Calculated properties

| compound | symmetry | case | functional | result |
|---|---|---|---|---|
| ScYLa2O6 | Pm | neutral La vacancy (site 2 of 2), 30-atom host supercell | DFT-LDA | computed width of the largest electronic gap close to EF 2.978 eV; computed occupied-unoccupied gap 0.525 eV |
| SnSi5N8 | Pm | neutral N vacancy (site 4 of 8), 28-atom host supercell | hybrid DFT (HSE06) | computed width of the largest electronic gap close to EF 1.623 eV; computed occupied-unoccupied gap 0.746 eV; cell spin magnetic moment 1 Bohr magnetons; maximum local spin moment 0.209 Bohr magnetons |